Simulation summary

We ran MACE-MPA-0 (machine-learned potential) on Hg2ZnTe3 [I4/mmm] and found that its C<sub>44</sub> is 12.69 GPa, its ν<sub>H</sub> is 0.345, its longitudinal wave speed c<sub>L</sub> in a polycrystal is 2.703 km s⁻¹, its transverse elastic wave velocity in the polycrystal is 1.316 km s⁻¹ and its Debye temperature (elastic) is 145.0 K.

We ran PET-OMat-S (machine-learned potential) on Nb<sub>2</sub>Sb<sub>4</sub>Sn<sub>4</sub>TaV [I4mm] and found that its C<sub>44</sub> is 64.69 GPa, its ν<sub>H</sub> is 0.257, its longitudinal wave speed c<sub>L</sub> in a polycrystal is 4.519 km s⁻¹, its transverse elastic wave velocity in the polycrystal is 2.584 km s⁻¹ and its Debye temperature (elastic) is 305.3 K.

We ran PET-OMat-S (machine-learned potential) on Al<sub>5</sub>GaNP<sub>5</sub> [P3m1] and found that its C<sub>44</sub> is 40.16 GPa, its ν<sub>H</sub> is 0.291, its hardness (Vickers, empirical estimate) is 6.397 GPa, its longitudinal wave speed c<sub>L</sub> in a polycrystal is 7.303 km s⁻¹, its transverse elastic wave velocity in the polycrystal is 3.962 km s⁻¹ and its Debye temperature (elastic) is 491.9 K.

We ran PET-OMat-S (machine-learned potential) on ordered Sn<sub>0.5</sub>Ge<sub>0.5</sub>N [R-3m] and found that its C<sub>44</sub> is 110.1 GPa, its max. Γ phonon freq. (computed cell) is 699.8 cm⁻¹, its ν<sub>H</sub> is 0.176, its longitudinal wave speed c<sub>L</sub> in a polycrystal is 6.425 km s⁻¹, its transverse elastic wave velocity in the polycrystal is 4.028 km s⁻¹ and its Debye temperature (elastic) is 546.5 K.

We ran PET-MAD-S 1.6 (machine-learned potential) on KTaF6 [P42/mcm] and found that its C<sub>44</sub> is 0.86 GPa and its ν<sub>H</sub> is 0.434.

We ran SevenNet-l3i5 (machine-learned potential) on O<sub>2</sub>SbY<sub>2</sub> [I4/mmm] and found that its C<sub>44</sub> is 12.76 GPa, its ν<sub>H</sub> is 0.353, its longitudinal wave speed c<sub>L</sub> in a polycrystal is 4.449 km s⁻¹, its transverse elastic wave velocity in the polycrystal is 2.122 km s⁻¹ and its Debye temperature (elastic) is 261.2 K.

When La<sub>3</sub>CuSnS<sub>7</sub> (lanthanum copper tin sulfide) [P6<sub>3</sub>] is calculated with SevenNet-0 (machine-learned potential), the C<sub>44</sub> is 22.42 GPa, the ν<sub>H</sub> is 0.317, the longitudinal wave speed c<sub>L</sub> in a polycrystal is 3.957 km s⁻¹, the transverse elastic wave velocity in the polycrystal is 2.050 km s⁻¹ and the Debye temperature (elastic) is 237.9 K.

We ran PET-OMat-S (machine-learned potential) on InGa5B2P8 [R3m] and found that its C<sub>44</sub> is 45.00 GPa, its ν<sub>H</sub> is 0.251, its hardness (Vickers, empirical estimate) is 7.414 GPa, its longitudinal wave speed c<sub>L</sub> in a polycrystal is 6.090 km s⁻¹, its transverse elastic wave velocity in the polycrystal is 3.511 km s⁻¹ and its Debye temperature (elastic) is 434.2 K.

We ran PET-OMat-S (machine-learned potential) on PrAgAl<sub>3</sub> intermetallic [I4mm] and found that its C<sub>44</sub> is 50.66 GPa, its ν<sub>H</sub> is 0.270, its longitudinal wave speed c<sub>L</sub> in a polycrystal is 5.037 km s⁻¹, its transverse elastic wave velocity in the polycrystal is 2.826 km s⁻¹ and its Debye temperature (elastic) is 340.2 K.

We ran SevenNet-l3i5 (machine-learned potential) on VAu<sub>7</sub> intermetallic [I4/mmm] and found that its C<sub>44</sub> is 19.51 GPa, its ν<sub>H</sub> is 0.436, its longitudinal wave speed c<sub>L</sub> in a polycrystal is 3.076 km s⁻¹, its transverse elastic wave velocity in the polycrystal is 1.038 km s⁻¹ and its Debye temperature (elastic) is 135.0 K.

We ran DFT-PBEsol on TlBr2I [P63/mmc] and found that its C<sub>44</sub> is -0.48 GPa.

We ran MACE-MPA-0 (machine-learned potential) on Ca<sub>2</sub>PdAu<sub>3</sub>Al<sub>2</sub> intermetallic [P3m1] and found that its C<sub>44</sub> is 27.82 GPa, its ν<sub>H</sub> is 0.249, its longitudinal wave speed c<sub>L</sub> in a polycrystal is 3.233 km s⁻¹, its transverse elastic wave velocity in the polycrystal is 1.869 km s⁻¹ and its Debye temperature (elastic) is 224.1 K.

When Hf<sub>4</sub>S<sub>3</sub>Se<sub>7</sub>Sn [P3m1] is calculated with PET-MAD-S 1.6+D3(BJ) (machine-learned potential), the C<sub>44</sub> is 8.52 GPa and the ν<sub>H</sub> is 0.249.

We ran DFT-PBEsol on AlGaPSb [P3m1] and found that its C<sub>44</sub> is 27.42 GPa, its ν<sub>H</sub> is 0.278, its hardness (Vickers, empirical estimate) is 4.899 GPa, its longitudinal wave speed c<sub>L</sub> in a polycrystal is 4.999 km s⁻¹, its transverse elastic wave velocity in the polycrystal is 2.771 km s⁻¹ and its Debye temperature (elastic) is 316.4 K.

We ran PET-OMat-S (machine-learned potential) on YRhH6 [R-3m] and found that its C<sub>44</sub> is 26.13 GPa, its ν<sub>H</sub> is 0.260, its longitudinal wave speed c<sub>L</sub> in a polycrystal is 4.815 km s⁻¹, its transverse elastic wave velocity in the polycrystal is 2.742 km s⁻¹ and its Debye temperature (elastic) is 448.7 K.

We ran PET-MAD-S 1.6+D3(BJ) (machine-learned potential) on ClInS [R3m] and found that its C<sub>44</sub> is 4.49 GPa and its ν<sub>H</sub> is 0.340.

When BeNi<sub>2</sub>Si (beryllium nickel silicide) [P4/mmm] is calculated with PET-OMat-S (machine-learned potential), the C<sub>44</sub> is 115.5 GPa and the ν<sub>H</sub> is 0.368.

When Mo<sub>3</sub>Ru<sub>2</sub>Ni intermetallic [P-6m2] is calculated with PET-OMat-S (machine-learned potential), the C<sub>44</sub> is 94.04 GPa, the ν<sub>H</sub> is 0.356, the longitudinal wave speed c<sub>L</sub> in a polycrystal is 5.612 km s⁻¹, the transverse elastic wave velocity in the polycrystal is 2.656 km s⁻¹ and the Debye temperature (elastic) is 366.1 K.

When NiAu<sub>8</sub> intermetallic [I4/mmm] is calculated with EAM (force field), the C<sub>44</sub> is 48.69 GPa, the ν<sub>H</sub> is 0.410, the longitudinal wave speed c<sub>L</sub> in a polycrystal is 3.389 km s⁻¹, the transverse elastic wave velocity in the polycrystal is 1.326 km s⁻¹ and the Debye temperature (elastic) is 176.2 K.

We ran SevenNet-l3i5 (machine-learned potential) on Pt<sub>2</sub>PdFe<sub>3</sub> intermetallic [P3m1] and found that its C<sub>44</sub> is 20.94 GPa, its ν<sub>H</sub> is 0.346, its longitudinal wave speed c<sub>L</sub> in a polycrystal is 3.706 km s⁻¹, its transverse elastic wave velocity in the polycrystal is 1.798 km s⁻¹ and its Debye temperature (elastic) is 251.9 K.

When HgZn<sub>6</sub>Te<sub>7</sub> (mercury zinc telluride) [R3m] is calculated with Stillinger-Weber (force field), the C<sub>44</sub> is 16.82 GPa, the ν<sub>H</sub> is 0.331, the longitudinal wave speed c<sub>L</sub> in a polycrystal is 3.523 km s⁻¹, the transverse elastic wave velocity in the polycrystal is 1.770 km s⁻¹ and the Debye temperature (elastic) is 192.2 K.

We ran HSE12s on Nb<sub>2</sub>VW intermetallic [P4/mmm] and found that its C<sub>44</sub> is -32.27 GPa.

When AgYIn2I6 [R3] is calculated with SevenNet-l3i5 (machine-learned potential), the C<sub>44</sub> is 1.71 GPa, the ν<sub>H</sub> is 0.306, the longitudinal wave speed c<sub>L</sub> in a polycrystal is 1.473 km s⁻¹, the transverse elastic wave velocity in the polycrystal is 0.779 km s⁻¹ and the Debye temperature (elastic) is 73.20 K.

We ran EAM (force field) on MgZr<sub>2</sub>Pt<sub>9</sub> intermetallic [P4/mmm] and found that its C<sub>44</sub> is 43.92 GPa, its ν<sub>H</sub> is 0.437, its longitudinal wave speed c<sub>L</sub> in a polycrystal is 3.043 km s⁻¹, its transverse elastic wave velocity in the polycrystal is 1.016 km s⁻¹ and its Debye temperature (elastic) is 134.1 K.

We ran SevenNet-0 (machine-learned potential) on PtCu<sub>15</sub> intermetallic [P-6m2] and found that its C<sub>44</sub> is 38.23 GPa, its ν<sub>H</sub> is 0.367, its longitudinal wave speed c<sub>L</sub> in a polycrystal is 4.550 km s⁻¹, its transverse elastic wave velocity in the polycrystal is 2.088 km s⁻¹ and its Debye temperature (elastic) is 305.1 K.

We ran MACE-MPA-0 (machine-learned potential) on Rh<sub>5</sub>Ni<sub>3</sub> intermetallic [I-4m2] and found that its C<sub>44</sub> is 133.1 GPa, its ν<sub>H</sub> is 0.303, its longitudinal wave speed c<sub>L</sub> in a polycrystal is 5.919 km s⁻¹, its transverse elastic wave velocity in the polycrystal is 3.144 km s⁻¹ and its Debye temperature (elastic) is 442.9 K.

We ran DFT-PBEsol on NbV<sub>4</sub>Co intermetallic [F-43m] and found that its C<sub>44</sub> is 62.60 GPa, its highest spin moment of any atom is 1.219 μB, its ν<sub>H</sub> is 0.352, its longitudinal wave speed c<sub>L</sub> in a polycrystal is 6.002 km s⁻¹, its transverse elastic wave velocity in the polycrystal is 2.866 km s⁻¹ and its Debye temperature (elastic) is 401.8 K.

When ZrPd [P4/nmm] is calculated with DFT-PBEsol (remark: doubtful: differences from other cells or methods may come from unequal k-meshes, smearings or other settings), the C<sub>44</sub> is 65.51 GPa.

We ran PET-MAD-S 1.6 (machine-learned potential) on Nb<sub>4</sub>PbGaC<sub>2</sub> (niobium lead gallium carbide) [P-6m2] and found that its C<sub>44</sub> is 82.71 GPa, its ν<sub>H</sub> is 0.298, its longitudinal wave speed c<sub>L</sub> in a polycrystal is 5.218 km s⁻¹, its transverse elastic wave velocity in the polycrystal is 2.799 km s⁻¹ and its Debye temperature (elastic) is 372.9 K.

When CoNi<sub>2</sub>Si<sub>4</sub> (cobalt nickel silicide) [R-3m] is calculated with MACE-MPA-0 (machine-learned potential), the C<sub>44</sub> is 75.81 GPa and the ν<sub>H</sub> is 0.406.

We ran PET-OMat-S (machine-learned potential) on NiCuIn<sub>2</sub> intermetallic [P-6m2] and found that its C<sub>44</sub> is 47.54 GPa and its ν<sub>H</sub> is 0.369.

When BeAg₂PbSe₄ [#82] is calculated with MACE-MPA-0 (machine-learned potential), the C<sub>44</sub> is 15.44 GPa, the ν<sub>H</sub> is 0.386, the longitudinal wave speed c<sub>L</sub> in a polycrystal is 3.266 km s⁻¹, the transverse elastic wave velocity in the polycrystal is 1.406 km s⁻¹ and the Debye temperature (elastic) is 160.2 K.